First-principles data

r²SCAN predicts that Ba2Sr3Ga2 [C2/m, no. 12] has a C44 of 9.7 GPa, a C55 of 6.3 GPa, a C66 of 8.1 GPa, a C15 of 0.0 GPa, a C25 of -1.4 GPa and a C35 of 3.6 GPa.
r²SCAN gives Sr2Ni5B4 [C2/m, no. 12] a C44 of 58.7 GPa, a C55 of 49.0 GPa, a C66 of 93.1 GPa, a C15 of 27.1 GPa, a C25 of -10.1 GPa and a C35 of 8.9 GPa.
r²SCAN+U gives Ca3BiMn4O12 [Pm] a C44 of 115 GPa, a C55 of 67.5 GPa, a C66 of 103 GPa, a C15 of -3.5 GPa, a C25 of 3.3 GPa and a C35 of -4.6 GPa.
r²SCAN gives Pd9AuAl2 [P4/mmm] a C11 of 207 GPa, a C12 of 164 GPa, a C13 of 168 GPa, a C33 of 210 GPa, a C44 of 72.7 GPa and a C66 of 75.5 GPa.